- W6Re [C2/m, No. 12], vanadium on the W site (next to 2 Re and 6 W), 4.17% V: PBEsol density of states within about 0.4 eV of the Fermi level 0.609 states/eV per atom